First-principles data

Crystal & Space group & System & Functional & Remark & net spin magnetic moment per cell [μ_B] & Maximum spin magnetic moment on a single atom [μ_B] \\
\hline
ZrHf$_3$O$_8$ & Pmm2 & neutral Hf-site vacancy (VHf) (site 1 of 2), simulation box of 24 atoms & PBE & doubtful: the moment doesn't fit the electron count, so bands are partly filled on this k-mesh & 3.079 & 0.640 \\
ZnMgCl$_4$ & C2/m & Ga on the Zn site (GaZn), 25% Ga substitution & PBE+D3(BJ) & - & 1 & 0.413 \\